Calculations on methoxo(methyl)bis(methylcyclopentadienyl)hafnium adsorbed on a full inhibitor layer of (dimethylamino)trimethylsilane (bound by SiMe3(NMe2) + H* → SiC3H9* + C2H7N; 2.8 per nm²) on amorphous SiO2 surface bearing 4.1 OH groups per nm² (surface cell area 1.45 nm², p = 10 Pa) with transition-state theory on r2SCAN+rVV10 (remark: not checked against measurements; one patch of a glass that a learned potential made; the slab has a lower form; with estimated vibrations) yield a log10 of the equilibrium fractional coverage of the molecular (non-dissociated) precursor state at 250 °C, ignoring its reactions of -9.0.